When a B–B defect pair (B_N–B_N) in h-boron nitride [No. 194] (at the measured lattice, charge +1, spin 1/2, about Cs symmetry, nucleus: B with 2 N at 1.41 to 1.42 Å and 1 B at 1.62 Å, 1.62 Å from the atom with the most spin, mean of 2 alike) is calculated with r2SCAN on HSE06 geometries, the ¹¹B quadrupolar coupling constant CQ is 4.32 MHz and the Voronoi spin population of the atom is -0.004 electrons.
When a K–B defect pair (K_i–B_Si) in quartz (silicon(IV) oxide) [No. 154] (charge +1, spin 1/2, about C1 symmetry, nucleus: B with 3 O at 1.35 to 1.38 Å, part of the defect, 2.79 Å from the atom with the most spin) is calculated with r2SCAN on HSE06 geometries, the ¹¹B quadrupolar coupling constant CQ is 3.28 MHz and the Voronoi spin population of the atom is 0.000 electrons.
We ran r2SCAN on HSE06 geometries on a P–B defect pair (P_Si–B_Si) in sinoite (disilicon dinitride oxide) (charge -1, spin 1/2, about C1 symmetry, nucleus: B with 1 O at 1.47 Å and 3 N at 1.57 to 1.59 Å, part of the defect, 3.03 Å from the atom with the most spin) (remark: this charge is never the stable one) and found that its ¹¹B quadrupolar coupling constant CQ is -0.25 MHz and its Voronoi spin population of the atom is 0.060 electrons.
We ran r2SCAN on HSE06 geometries on a Sn–B defect pair (Sn_C–B_C) in cubic diamond (carbon) (charge 0, spin 1/2, about C3v symmetry, nucleus: B with 3 C at 1.54 Å and 1 Sn at 1.94 Å, part of the defect and with the most spin) and found that its ¹¹B quadrupolar coupling constant CQ is 1.90 MHz and its Voronoi spin population of the atom is 0.362 electrons.